{"formula": "AsAuSr2", "sg": "Fm-3m", "xc": "DFT-PBEsol", "remark": "without LO-TO splitting", "highest zone-center phonon frequency [cm⁻¹]": 128}
{"formula": "NaS2Sc", "sg": "P-3m1", "xc": "hybrid DFT (HSE06)", "remark": "doubtful: it includes the strain energy of another functional's geometry", "formation energy [eV per atom]": -1.9}